When the monoclinic Fe5Sn (010) surface (C2/m) (d_slab = 8.2 Å) is calculated with HSE12s, the calculated band gap is 0.00 eV.
When a neutral Cl-on-Br antisite (Cl(Br)) in tetragonal Rb2MnCl5Br (I4mm) (36-site supercell, all Δμ = 0 relative to the elemental phases) is calculated with vdW-DF2 (remark: doubtful: it includes the strain energy of another functional's geometry), the formation energy is -0.46 eV.
We ran PBEsol on Bi at the Mo position (Bi(Mo)) in hexagonal MoAl5 (P6_322) (1-in-8 replacement) and found that its density of states within about 0.4 eV of the Fermi level is 0.318 states/eV per atom.
When neutral Cu in an interstitial position (Cu(i)) in trigonal CsFeMo2O8 (P-3) (36-site supercell, all Δμ = 0 relative to the elemental phases) is calculated with optPBE-vdW (remark: not the ground state; doubtful: it includes the strain energy of another functional's geometry), the formation energy is 0.55 eV.
When the tetragonal Ta3W4Cr (110) surface (P4/mmm) (d_slab = 4.5 Å) is calculated with r²SCAN, the mean distance to the nearest neighbour is 2.560 Å, the distance between the film's outermost nuclei is 2.227 Å and the shortest distance between two atoms is 2.364 Å.
We ran HSE06 on YSc4AlN6 (Pmm2) and found that its calculated widest gap near the Fermi level is 1.179 eV and its calculated gap between filled and empty levels is 1.179 eV.
We ran PET-OMat-S (machine-learned potential) on the rhombohedral Ti2AlC (11-20) surface (R3m) (d_slab = 9.1 Å) and found that its surface energy is 2.23 J/m².
When Zn substituting for Sn in TiRhCoSn (F-43m) (1 in 8) is calculated with r²SCAN (remark: not the ground state), the substitution energy is 0.18 eV.
When hexagonal TaMoSi (P-62m) is calculated with rev-vdW-DF2, the density of states within about 0.2 eV of the Fermi level is 0.360 states/eV per atom.
We ran r2SCAN+D3(BJ) on Li at the Zn position (Li(Zn)) (site 3 of 4) in rhombohedral BeZn4Te5 (R3m) (1-in-16 replacement) and found that its substitution energy is -0.03 eV.
We ran r²SCAN on Cl at the S position (Cl(S)) (next to 3 In and 1 Mg) in rhombohedral MgMnIn4S8 (R3m) (1-in-16 replacement) (remark: not the ground state; doubtful: the moment doesn't fit the electron count, so bands are partly filled on this k-mesh) and found that its calculated widest gap near the Fermi level is 0.249 eV and its calculated gap between filled and empty levels is 0.000 eV.
When orthorhombic MgRuIn2 (Cmcm) is calculated with SevenNet-0 (machine-learned potential), the shear modulus (Hill average) is 18.95 GPa, the Young's modulus (Hill average) is 52.04 GPa, the Poisson's ratio (Hill average) is 0.373, the longitudinal speed of sound in a polycrystal is 3.571 km/s, the transverse speed of sound in a polycrystal is 1.607 km/s and the elastic Debye temperature is 198.5 K.
When Zr5CoPb3 (P63/mcm) is calculated with r²SCAN, the lattice constant a is 8.787 Å and the lattice constant c is 5.861 Å.
We ran r2SCAN+D3(BJ) on the orthorhombic Sr2Ga3 (001) surface (Cmcm) (d_slab = 8.6 Å) and found that its calculated band gap is 0.00 eV.
When a neutral Se vacancy (next to 2 Au) in SrAuBiSe3 (P21/m) (24-atom cell, from the pure elements) is calculated with HSE06 (remark: doubtful: it includes the strain energy of another functional's geometry), the formation energy is 1.05 eV.
We ran LDA on the (110) surface of Pb2Sn2SSe3 (P4mm) (11.9 Å film) and found that its electron affinity is 3.77 eV.
We ran r2SCAN+SOC on Ta at the Ti position (Ta(Ti)) (site 1 of 3) in trigonal ordered Hf0.5Ti1.5CAs (P3m1) (1-in-12 replacement) and found that its density of states within about 0.4 eV of the Fermi level is 0.505 states/eV per atom.
We ran PBEsol on a neutral O interstitial in Ba2Rh (P42/mnm) (24-atom cell) and found that its density of states within about 0.4 eV of the Fermi level is 0.712 states/eV per atom.
We ran r2SCAN+rVV10 on Ni3AuInBi (P3m1) and found that its density of states within about 0.4 eV of the Fermi level is 0.530 states/eV per atom.
When AgCdGaTe2Se (Cc) is calculated with PET-OMat-S (machine-learned potential), the bulk modulus is 40 GPa.
When the tetragonal Ru2IrSi3 (101) surface (P4/mmm) (d_slab = 8.4 Å) is calculated with PBEsol, the work function is 4.58 eV.
When cubic Sr2CaRuO6 (Fm-3m) is calculated with OFR2 (remark: not the ground state), the net magnetic moment is 0.20 μB per atom.
We ran r²SCAN on the monoclinic FeBi2HfO6 (010) surface (P2_1/c) (d_slab = 12.0 Å) and found that its largest spin moment on one atom is 3.471 μB.
We ran PBEsol on Mo at the Ni position (Mo(Ni)) in L12 MnNi3 (16.7% Mo substitution) (remark: doubtful) and found that its net spin moment of the cell is 6.416 μB and its largest spin moment on one atom is 2.586 μB.
When a neutral N interstitial in Ta2PdC (R-3m) (28-atom cell, from the pure elements) is calculated with HSE06 (remark: doubtful: it includes the strain energy of another functional's geometry), the formation energy is 0.05 eV.
We ran HSE06 on the tetragonal V4AgS8 (001) surface (I-4m2) (d_slab = 4.8 Å) (remark: doubtful) and found that its electron affinity is 5.29 eV.
We ran PBEsol on rhombohedral RhPd3As8 (R-3) and found that its formation energy is -0.39 eV per atom.
We ran PET-MAD-S 1.6 (machine-learned potential) on cubic Pd2AgSb (Fm-3m) and found that its lowest optical phonon at the zone centre (negative if imaginary) is 92.51 cm⁻¹.
When rhombohedral VCd3Ga3 (R-3m) is calculated with PET-MAD-S 1.6 (machine-learned potential), the formation energy is 0.06 eV per atom.
We ran PBEsol on cubic ScAuCuGa (F-43m) and found that its lowest optical phonon at the zone centre (negative if imaginary) is 90.96 cm⁻¹.
When the monoclinic ordered In0.2Ga0.6Al0.2Sb (010) surface (Cm) (d_slab = 8.8 Å) is calculated with HSE06, the ionization potential is 4.99 eV.
We ran HISS on the orthorhombic SrAuAg (110) surface (Pnma) (d_slab = 4.0 Å) and found that its calculated band gap is 0.00 eV.